Calculations on the Mo(110)/wz-ZnO(0001)/Mo(110) heterostructure under short-circuit conditions (8 cation planes, bcc Mo electrodes strained to the film, single domain) with LDA on r2SCAN+rVV10 geometries (remark: not checked against measurements; an interface reacted; carriers spilled into the film in r2SCAN+rVV10, so barriers and fields reflect a pinned band edge, not the interface) yield an out-of-plane internal field E_int in the film (positive if parallel to the polarization) of 0.2 MV/cm.

With TASK on r2SCAN+rVV10 geometries, we obtain for an orthorhombic (Pca2_1) HfO2(001) ferroelectric capacitor with C-terminated TiC(111) electrodes at zero bias (8 cation planes thick, rock-salt TiC strained to fit the film, single domain, polarization counted from cubic fluorite) (remark: not checked against measurements; an electrode reconstructed; an interface reacted) an out-of-plane internal field E_int in the film (positive if parallel to the polarization) of 7.4 MV/cm.

Calculations on a slab of hexagonal wurtzite Ga0.67Sc0.33N(0001) in contact on both sides with the (0001) surface of short-circuited hafnium electrodes (8 cation layers thick, ordered alloy with zigzag minority-cation chains, hcp Hf strained to match the film, single domain) with LDA on r2SCAN+rVV10 geometries (remark: not checked against measurements; an interface reacted; rough, as the potential in the film isn't linear) yield an out-of-plane internal field E_int in the film (positive if parallel to the polarization) of 2.0 MV/cm.

Calculations on tetragonal (P4mm) BaTiO3(001) sandwiched between NiO2-terminated LaNiO3(001) electrodes under short-circuit conditions (17 cation-containing layers, BaO facing the electrodes, cubic LaNiO3 perovskite strained into registry with the film, atomically abrupt, monodomain) with self-consistent HSE06 on r2SCAN+rVV10 geometries (remark: not checked against measurements; sensitive to spin; a band edge is near the Fermi level in r2SCAN+rVV10, so carriers may spill into the film; a hybrid is unreliable in the metal) yield an out-of-plane internal field E_int in the film (positive if parallel to the polarization) of -3.5 MV/cm.

With r2SCAN+rVV10, we obtain for the short-circuited W(110)/Pca2_1-Hf0.5Zr0.5O2(001)/W(110) heterostructure (8 cation planes thick, ordered alloy, bcc W strained to fit the film, abrupt single-domain model, polarization counted from cubic fluorite, with Mo in place of all the outermost cations and 1 O added for each outermost cation at its top interface, polarized toward the top interface) (remark: not checked against measurements) an out-of-plane internal field E_int in the film (positive if parallel to the polarization) of 3.7 MV/cm.

Calculations on a slab of Pca2_1 Hf0.5Zr0.5O2(111) in contact on both sides with the (111) surface of short-circuited platinum electrodes (6 cation planes thick, ordered alloy, fcc Pt strained to fit the film, abrupt single-domain model, polarization counted from cubic fluorite, with Ta in place of all the outermost cations and 1/2 O added for each outermost cation at its top interface, polarized away from the top interface) with RPBE on r2SCAN+rVV10 geometries (remark: not checked against measurements; an electrode reconstructed) yield an out-of-plane internal field E_int in the film (positive if parallel to the polarization) of 3.4 MV/cm.

With RPBE on r2SCAN+rVV10 geometries, we obtain for the short-circuited Hf(0001)/Pca2_1-ZrO2(001)/Hf(0001) heterostructure (film thickness: 8 cation planes, electrodes: hcp Hf strained to the film, interfaces: abrupt, single domain, P reference: cubic fluorite) (remark: not checked against measurements) an out-of-plane internal field E_int in the film (positive if parallel to the polarization) of -0.9 MV/cm.

Calculations on the Mo(110)/wz-Al0.67Sc0.33N(0001)/Mo(110) heterostructure under short-circuit conditions (8 cation planes thick, ordered alloy with zigzag chains of the rarer cation, bcc Mo strained to fit the film, single domain, with Ti in place of the metal of the electrode's first plane at its top interface, polarized away from the top interface) with LDA on r2SCAN+rVV10 geometries (remark: not checked against measurements) yield an out-of-plane internal field E_int in the film (positive if parallel to the polarization) of 4.7 MV/cm.